1. baddeleyite-type hafnium oxide, complex of a tin-on-hafnium substitution and a lutetium-on-hafnium substitution (Sn_Hf–Lu_Hf), charge 0, spin 1/2, about C1 symmetry, nucleus: O with 3 Hf at 2.05 to 2.13 Å, 2.76 Å from the atom with the most spin: PBEsol on HSE06 geometries (remark: the sign means little, as η is near 1) quadrupole coupling eQVzz/h of ¹⁷O -0.43 MHz
2. α-alumina in R-3c, complex of a hafnium-on-aluminum substitution and a hafnium-on-aluminum substitution (Hf_Al–Hf_Al), charge 0, spin 1, about Ci symmetry, nucleus: O with 3 Al at 1.83 to 1.98 Å and 1 Hf at 2.08 Å, 2.08 Å from the atom with the most spin, mean of 2 alike: HSE06 (remark: the ground state is unsure; the sign means little, as η is near 1) quadrupole coupling eQVzz/h of ¹⁷O -2.03 MHz, field-gradient asymmetry η 0.97
3. monoclinic zirconia, complex of a titanium-on-zirconium substitution and a carbon-on-oxygen substitution (Ti_Zr–C_O), charge +1, spin 1/2, on the O site with 3 Zr at a mean 2.09 Å, about C1 symmetry, nucleus: O with 2 Zr at 2.01 to 2.03 Å and 1 Ti at 2.28 Å, 2.61 Å from the atom with the most spin: r2SCAN on HSE06 geometries (remark: this charge is never the stable one) quadrupole coupling eQVzz/h of ¹⁷O -0.46 MHz, net spin on the atom (in its Voronoi cell) 0.037 electrons
4. monoclinic gallium oxide, complex of a nitrogen-on-oxygen substitution and a magnesium-on-gallium substitution (N_O–Mg_Ga), charge +3, spin 1/2, on the O site with 3 Ga at a mean 1.91 Å and the Ga site with 6 O at a mean 2.00 Å, about C1 symmetry, nucleus: O with 1 N at 1.34 Å and 2 Ga at 2.03 to 2.25 Å, 1.34 Å from the atom with the most spin: r2SCAN on HSE06 geometries quadrupole coupling eQVzz/h of ¹⁷O -11.5 MHz, net spin on the atom (in its Voronoi cell) 0.141 electrons
5. MgO in Fm-3m, Hf on Mg's site, charge 0, spin 1, about C2h symmetry, nucleus: O with 5 Mg at 2.04 to 2.13 Å and 1 Hf at 2.19 Å, 2.19 Å from the atom with the most spin, mean of 2 alike: r2SCAN on HSE06 geometries quadrupole coupling eQVzz/h of ¹⁷O -0.96 MHz, net spin on the atom (in its Voronoi cell) 0.080 electrons
6. hafnon (hafnium silicate), iron-on-hafnium substitution (Fe_Hf), charge -2, spin 2, about D2d symmetry, nucleus: O with 1 Si at 1.60 Å, 1 Hf at 2.15 Å and 1 Fe at 2.16 Å, 2.16 Å from the atom with the most spin, mean of 4 alike: PBEsol on HSE06 geometries (remark: the sign means little, as η is near 1) quadrupole coupling eQVzz/h of ¹⁷O -2.47 MHz
7. alpha-quartz SiO2 in P3221, Bi on Si's site, charge 0, spin 1/2, about C1 symmetry, nucleus: O with 1 Si at 1.62 Å and 1 Bi at 2.11 Å, with the most spin: r2SCAN on HSE06 geometries (remark: the sign means little, as η is near 1) quadrupole coupling eQVzz/h of ¹⁷O -5.37 MHz
8. rutile TiO2 in P42/mnm, Y on Ti's site, charge 0, spin 1/2, about C1 symmetry, nucleus: O with 3 Ti at 1.92 to 2.05 Å, 2.75 Å from the atom with the most spin: DD-PBE0 on HSE06 geometries (remark: the sign means little, as η is near 1) quadrupole coupling eQVzz/h of ¹⁷O 1.46 MHz